Q: What does PBE0 give for Ca7LaF16 (space group No. 225)?
A: The calculated bandgap energy is 1.55 eV.

Q: What does r2SCAN give for SrTiO3 (space group No. 194)?
A: The calculated bandgap energy is 2.24 eV.
When SrTiO3 (Pm-3m) is measured, the band gap is 3.2 eV (298 K).

Task: estimate the DD-r2SCANH result for zircon ErVO4 (remark: 4f levels left out).
Answer: calculated bandgap energy 5.51 eV

Task: estimate the r2SCAN+rVV10 result for HfMoSi (space group No. 62).
Answer: calculated bandgap energy 0.00 eV